DFT results

Task: estimate the ωB97M-V//r2SCAN+rVV10 result for the reaction C5H7O2* + H2 → Hacac + H* at a full inhibitor layer of acetylacetone (enol) (bound by Hacac + NH2* → C5H7O2* + NH3; 3.4 per nm²) on amorphous Si3N4 with 4.3 NH2 and 4.3 NH per nm² (1.16 nm² cell) (remark: r2SCAN+rVV10 missed its lab check on layers' densities and losses; a higher saddle may lie on the way; its edge-sharing tetrahedra may be unusually reactive; one patch of a glass that a learned potential made; the slab has a lower form).
Answer: ΔE‡ (from the adsorbed state) 2.31 eV and apparent barrier (transition state vs. separated reactants) 2.22 eV

Q: What does ωB97M-V//r2SCAN+rVV10 with a CCSD(T) cluster correction give for the reaction GeH2(g) + Cl* → GeH2Cl* (insertion in a surface bond) at a surface Si atom on Cl-covered Si(001)-2×1 (2.36 nm² cell) (remark: not checked against measurements)?
A: The transition-state energy relative to the adsorbed state is 0.12 eV, the apparent activation energy (TS relative to the separated reactants) is -0.23 eV, the reverse activation barrier Ea(rev) is 1.56 eV and the overall kinetic barrier (largest cumulative energy climb between any state and a later one) is 0.12 eV.

Q: What does ωB97M-V//r2SCAN+rVV10 give for the reaction O-AlEt2* → O-AlHEt* + CH2=CH2 (β-hydride elimination; following O-H* + AlEt3 → O-AlEt2* + C2H6; the grafted Al is bonded to one O and one OH of the surface) on α-cristobalite SiO2(101) with single silanols (one OH per surface Si) at 4.9 per nm² (surface supercell of 1.63 nm²) (remark: not checked against measurements)?
A: The activation energy is 2.20 eV and the backward barrier from the adsorbed products is 0.75 eV.

Task: estimate the rev-vdW-DF2//r2SCAN+rVV10 result for the reaction Ga(CH3)3(g) + H* → Ga(CH3)2* + CH4(g) (exchange with a surface group; the molecule's C atom bonds to the surface group's H atom, and the rest of the molecule stays on the surface) at a surface P atom on H-terminated In0.5Ga0.5P(001)-(2×2) (a single H on every dimer, surface cell of 1.28 nm²) (remark: not checked against measurements; one random arrangement of the alloy).
Answer: transition-state energy relative to the adsorbed state 0.93 eV, apparent activation energy (TS relative to the separated reactants) 0.07 eV, backward barrier from the adsorbed products 1.26 eV and maximum uphill energy along the full pathway through desorption, from any state to any later one 0.93 eV

Q: What does rev-vdW-DF2//r2SCAN+rVV10 give for the reaction Ge-H* + BCl3 → Ge-BCl2* + HCl (ligand exchange on a hydrogen-ended surface) on Ge(100)-(2×1):H, one H per surface dimer atom (surface supercell of 1.28 nm²) (remark: not checked against measurements)?
A: The transition-state energy relative to the adsorbed state is 1.30 eV, the apparent activation energy (TS relative to the separated reactants) is 1.01 eV, the backward barrier from the adsorbed products is 0.71 eV and the maximum uphill energy along the full pathway through desorption, from any state to any later one is 1.30 eV.

Task: estimate the RPBE//r2SCAN+rVV10 result for the etch step (*Si)2SiF2 + HF(g) → (*Si)SiF3 + *SiH (HF breaking the Si-Si back bond; once the site has reacted with 1 HF) on Si0.5Ge0.5(100)-(2×1), with one H on each dimer atom (at the Si that starts bonded to F at 1.60, F at 1.61, Si at 2.34 and Si at 2.35 Å, whose 2.35 Å bond breaks, 1.22 nm² cell) (remark: r2SCAN+rVV10 missed its lab check on barriers; a lower path may exist; one random arrangement of the alloy).
Answer: intrinsic activation barrier (referenced to the adsorbed reactants) 1.60 eV, E(TS) − E(separated reactants) 1.62 eV and backward barrier 2.40 eV

Q: What does rev-vdW-DF2//r2SCAN+rVV10 give for the reaction Hf(NMe2)4 → C8H23HfN4* + H* (by C-H scission; Hf(NMe2)4 = tetrakis(dimethylamido)hafnium) at a full inhibitor layer of CF3COOH (bound by CF3COOH → C2O2F3* + ½ H2; 6.3 per nm²) on bare ruthenium(0001) (supercell area of 1.57 nm²) (remark: not checked against measurements; a higher saddle may lie on the way; other bonds change too; the adsorbed precursor is ionized, so this holds only at about one per cell; the inhibitors move aside, over an unknown barrier)?
A: The ΔE‡ (from the adsorbed state) is 3.51 eV.

Task: estimate the HSE06-D3(BJ)//r2SCAN+rVV10 result for the reaction H* + H* → H2(g) (recombinative desorption) at neighbouring atoms of two dimers in one row (Si-H and Si-H) on otherwise clean Si0.25Ge0.75(001)-2×1, strained to the lattice of Si (−3.0%) (2.36 nm² cell) (remark: r2SCAN+rVV10 missed its lab check on barriers; a state with two lone dangling bonds may have a lower, spin-polarized form; one random arrangement of the alloy).
Answer: activation energy 1.92 eV and backward barrier from the adsorbed products 0.35 eV